formula & space group & system & method & remark & result \\
\hline
orthorhombic Ga2IrSc & Cmcm & - & HSE06 & - & density of states within about 0.2 eV of the Fermi level 0.472 states/eV per atom \\
tetragonal Pt5V4Ti(110) slab & P4/mmm & film thickness 7.6 Å & HSE06 & - & work function 4.6 eV \\
2H-CuScO2 & - & W atom occupying a Sc lattice site, 12.5% W doping & PBEsol+SOC & - & theoretical gap between filled and empty levels 0.433 eV \\
trigonal BiSrCsBr6 & P312 & - & optB88-vdW & doubtful & hole mass (harmonic mean over directions) 5.942 m_e \\
tetragonal IrCoTi2As2 & P-4m2 & - & HSE06 & - & elastic Debye temperature 419.8 K \\
monoclinic In4PdSr(100) slab & P2_1/m & film thickness 4.4 Å & r²SCAN & - & surface energy 0.8 J/m2 \\
monoclinic Ag2Zn10Cu12Au3 & C2/m & small pair separation & r²SCAN & - & shortest distance between the two Ag atoms 2.677 Å \\
rhombohedral Ni3Pd & R-3m & - & PET-OMat-S (machine-learned potential) & - & volume 12 Å³/atom \\